Simulation summary

Formula & Space group & System & Method & Remark & Result \\
\hline
CsPo & Pbam & (001) plane strained biaxially by +2% & optB88-vdW & - & effective mass of electrons 0.68 m_0 \\
Ge9Sn & I-4 & +0.8% biaxial strain in the (001) plane & r2SCAN & - & density of states within about 0.2 eV of the Fermi energy 0.005 states/eV per atom; strain energy E$_s$ 0.970 meV atom⁻¹; average in-plane normal stress (+ tensile, − compressive) 0.966 GPa \\
MgMnH$_6$ & P312 & - & PBEsol & not the ground state & net magnetic moment μ 0.38 μB per atom \\
ScV$_2$ & P6/mmm & (0001) plane strained biaxially by +2% & r2SCAN & doubtful & strain energy E$_s$ 10.14 meV atom⁻¹ \\
ZrTi$_2$Se$_6$ & C2/m & - & r²SCAN+D3(BJ) & - & a-axis lattice constant 16.22 angstrom; b 3.631 angstrom; c-axis length 7.565 angstrom; calculated density 5.130 g cm⁻³; mean NN distance 2.565 angstrom; β (conventional cell) 106.3 ° \\
CaB$_2$Se$_4$ & I4/m & in the CaB$_2$S$_4$ lattice & HSE06 & - & mean NN distance 2.161 angstrom; mean Se-site bond distance (CN = 2) 2.036 angstrom \\
Cd$_5$Zn$_2$Se$_3$Te$_4$ & R3m & shear strain of +1.12% between the [1$\bar{1}$00] and [11$\bar{2}$0] directions & Stillinger-Weber (force field) & - & strain energy E$_s$ 0.290 meV atom⁻¹; shear stress σ$_s$ 0.280 GPa \\
ordered MgS$_{0.5}$Se$_{0.5}$ & Pmmn & - & r2SCAN & - & atomic volume 18.9 Å^3/atom \\
Ba$_3$Mo$_2$O$_9$ & R$\bar{3}$m & - & vdW-DF-cx & - & elastic tensor component C$_{33}$ 176.0 GPa; elastic tensor component C$_{44}$ 53.32 GPa; ν$_{VRH}$ 0.260; polycrystalline longitudinal sound velocity 5.533 km s⁻¹; isotropic aggregate V$_S$ 3.152 km s⁻¹; Debye characteristic temperature from elastic data 434.2 K \\
MgNi$_5$Sn & P4/mmm & - & PBEsol & - & atomic volume 13.2 Å^3/atom \\
PuIr$_3$B$_2$ & P6/mmm & - & PBEsol & - & lowest q = 0 optical phonon frequency ν$_{opt}$ (minus sign if imaginary) 87.83 1/cm \\
Sc$_2$PdSi$_2$ & C2/m & +2.4% axial strain in the [001] direction & PET-OMAD-S (machine-learned potential) & - & atomic volume 17.1 Å^3/atom \\
PbGeGa2F10 & C2 & - & PBEsol+D3(BJ) & - & calculated minimum vertical band gap 3.867 eV \\
TaAsSe & Immm & - & PET-MAD-S 1.6 (machine-learned potential) & - & modulus of rigidity (Hill average) 63.23 GPa; VRH Young's modulus 156.8 GPa; ν$_{VRH}$ 0.240; polycrystalline longitudinal sound velocity 4.340 km s⁻¹; isotropic aggregate V$_S$ 2.539 km s⁻¹; Debye characteristic temperature from elastic data 314.7 K \\
LiLa$_2$AuO$_2$Se$_2$ & P$\bar{4}$m2 & - & PBEsol+D3 & - & modulus of rigidity (Hill average) 38.28 GPa; VRH Young's modulus 99.63 GPa; elastic tensor component C$_{11}$ 154.6 GPa; elastic tensor component C$_{12}$ 52.68 GPa; elastic tensor component C$_{13}$ 60.87 GPa \\
α-NiMoO4 & C2/m & +2.4% biaxial strain in the (100) plane & r²SCAN+rVV10 & doubtful & effective mass of electrons 1.92 m_0 \\
LiCu3 & Pm-3m & on the lattice of AuCu3 & PBEsol & - & mean NN distance 2.638 angstrom; mean Li-site bond distance (CN = 12) 2.638 angstrom \\
MnNi6In & P4/mmm & - & SevenNet-l3i5 (machine-learned potential) & - & bulk modulus K 154 GPa \\
Ta5W3 & Im-3m & - & EAM (force field) & - & lowest q = 0 optical phonon frequency ν$_{opt}$ (minus sign if imaginary) 84.37 1/cm \\
cubic CaSiO3 perovskite & Pm-3m & -1.5% biaxial strain in the (001) plane & TPSS & - & effective mass of electrons 0.41 m_0 \\
Ga$_6$O & R$\bar{3}$m & - & MACE-MPA-0 (machine-learned potential) & - & lowest q = 0 optical phonon frequency ν$_{opt}$ (minus sign if imaginary) 63.56 1/cm \\
MgIr2Al2 & Pmmn & - & PET-MAD-S 1.6 (machine-learned potential) & - & atomic volume 16.2 Å^3/atom \\
Ba$_6$SnO$_8$ & Fm$\bar{3}$m & (001) plane strained biaxially by -1.5% & HSE06 & - & calculated density 5.835 g cm⁻³; mean NN distance 2.419 angstrom; shortest Sn nearest-neighbour distance 2.141 angstrom; distance from tin to the furthest atom in its first coordination sphere 2.156 angstrom; out-of-plane strain normal to (001) 1.202 % \\
1T-Lu$_2$CCl$_2$ & - & - & rVV10 & - & effective mass of electrons 0.41 m_0 \\